* (-111)-oriented monoclinic HfO2 after surface hydroxylation (2.3 × 10¹⁴ terminal and 2.3 × 10¹⁴ bridging OH groups/cm²), surface Hf atom (bonded to 6 O, and to N of the adsorbate; 1.5 Å below the adsorbate-free surface's top heavy atom) beside the adsorbed product of the step O-H* + O-Hf(NMe2)3* → (O)2Hf(NMe2)2* + HNMe2 (earlier: Hf(NMe2)4 binds at O-H and loses NMe2 as HNMe2), surface coverage 0.76 nm⁻²: PBEsol ΔSCF on r2SCAN+rVV10 geometries (remark: its lab check passed, but had no case like this; its calibration, in a metal, may not carry over; the product may have lower forms; less sure for a transition metal in a compound) Hf 4f7/2 binding energy (referenced to the vacuum level of the adsorbate-free surface, calibrated to one measured line) 20.91 eV